Computed values

harmonic transition-state theory on RPBE//rev-vdW-DF2 run on reaction Ru(Me-amd)2(CO)2* → Ru(CH3NC(CH3)NCH2)(Me-amd)(CO)2* + H* on Ru(10-11), Me-amd: N,N'-dimethylacetamidinate finished: log10 of the rate constant of the forward reaction in s⁻¹ at 200 °C = 5.6, log10 of the rate constant of the forward reaction in s⁻¹ at 300 °C = 6.7, log10 of the rate constant of the forward reaction in s⁻¹ at 400 °C = 7.5, log10 of the site-normalized backward rate constant in s⁻¹ at unit coverages, 300 °C = 4.4, common logarithm of the reaction probability per molecule striking the surface from the gas at 300 °C = -6.8
harmonic transition-state theory on rev-vdW-DF2 run on O2* → 2 O* on CH2CHCH2-precovered Ir(111) (2.9 CH2CHCH2/nm²), 1.03 nm² cell (remark: this method missed its lab check on clean surfaces' barriers) finished: log10 of the rate constant of the forward reaction in s⁻¹ at 200 °C = 12.4, log10 of the rate constant of the forward reaction in s⁻¹ at 300 °C = 12.5, log10 of the rate constant of the forward reaction in s⁻¹ at 400 °C = 12.6, log10 of the site-normalized backward rate constant in s⁻¹ at unit coverages, 300 °C = -7.7
harmonic transition-state theory on r2SCAN+rVV10//rev-vdW-DF2 run on the reaction MoO(N(CH3)2)* → MoO* + N(CH3)2* on Mo(111) (remark: the same calculation in rev-vdW-DF2 missed its lab check on barriers) finished: log10 of the rate constant of the forward reaction in s⁻¹ at 200 °C = 5.6, log10 of the rate constant of the forward reaction in s⁻¹ at 300 °C = 7.0, log10 of the rate constant of the forward reaction in s⁻¹ at 400 °C = 7.9, log10 of the site-normalized backward rate constant in s⁻¹ at unit coverages, 300 °C = 9.0
harmonic transition-state theory on RPBE//rev-vdW-DF2 run on the reaction N2H4* + Cl* → NH2NH* + HCl* on Rh(111) finished: 200 °C forward rate constant per site at unit coverages, log10(k/s⁻¹) = 1.5, 300 °C forward rate constant per site at unit coverages, log10(k/s⁻¹) = 3.5, 400 °C forward rate constant per site at unit coverages, log10(k/s⁻¹) = 4.9, log10 of the site-normalized backward rate constant in s⁻¹ at unit coverages, 300 °C = 10.0
harmonic transition-state theory on rev-vdW-DF2 run on the reaction Al(CH3CH(CH2)CH3)Cl2* → Al(CH3CH(CH2)CH3)Cl* + Cl* on Al/Rh-terminated RhAl(110) (remark: this method missed its lab check on barriers; no saddle was found on the path) finished: log10 of the rate constant of the forward reaction in s⁻¹ at 200 °C = 12.6, log10 of the rate constant of the forward reaction in s⁻¹ at 300 °C = 12.9, log10 of the rate constant of the forward reaction in s⁻¹ at 400 °C = 13.1, log10 of the site-normalized backward rate constant in s⁻¹ at unit coverages, 300 °C = 12.4, common logarithm of the reaction probability per molecule striking the surface from the gas at 300 °C = 0.0
harmonic transition-state theory on rev-vdW-DF2 run on reaction vtms* → Si(CH3)2(CHCH2)* + CH3* on Al-terminated θ-CuAl2(001), vtms: vinyltrimethylsilane, SiC5H12 (remark: this method missed its lab check on barriers) finished: log10 of the rate constant of the forward reaction in s⁻¹ at 200 °C = -4.9, log10 of the rate constant of the forward reaction in s⁻¹ at 300 °C = -1.9, log10 of the rate constant of the forward reaction in s⁻¹ at 400 °C = 0.3, log10 of the site-normalized backward rate constant in s⁻¹ at unit coverages, 300 °C = -1.0, common logarithm of the reaction probability per molecule striking the surface from the gas at 300 °C = -7.4
harmonic transition-state theory on optB88-vdW//rev-vdW-DF2 run on Langmuir–Hinshelwood step H2* + Cl* → HCl* + H* on Al-terminated Al3Ta(110) (remark: the same calculation in rev-vdW-DF2 missed its lab check on barriers) finished: 200 °C forward rate constant per site at unit coverages, log10(k/s⁻¹) = -4.9, 300 °C forward rate constant per site at unit coverages, log10(k/s⁻¹) = -2.3, 400 °C forward rate constant per site at unit coverages, log10(k/s⁻¹) = -0.4, log10 of the site-normalized backward rate constant in s⁻¹ at unit coverages, 300 °C = 12.6
harmonic transition-state theory on r2SCAN+rVV10//rev-vdW-DF2 run on reaction Ti(CH3)2Cp2* + H* → Ti(CH3)2(Cp)* + CpH* on Si-terminated C54-TiSi2(111) (remark: the same calculation in rev-vdW-DF2 missed its lab check on barriers; only an estimate, as no saddle converged) finished: 200 °C forward rate constant per site at unit coverages, log10(k/s⁻¹) = -8.7, 300 °C forward rate constant per site at unit coverages, log10(k/s⁻¹) = -4.8, 400 °C forward rate constant per site at unit coverages, log10(k/s⁻¹) = -2.0, log10 of the site-normalized backward rate constant in s⁻¹ at unit coverages, 300 °C = -1.7
harmonic transition-state theory on RPBE//rev-vdW-DF2 run on reaction Co(NO)* → Co* + NO* on Al/Co-terminated CoAl(110) (remark: the saddle has no imaginary mode on a rigid slab; may include the slab's own magnetism; an earlier saddle may be higher) finished: log10 of the rate constant of the forward reaction in s⁻¹ at 200 °C = 6.3, log10 of the rate constant of the forward reaction in s⁻¹ at 300 °C = 7.3, log10 of the rate constant of the forward reaction in s⁻¹ at 400 °C = 8.0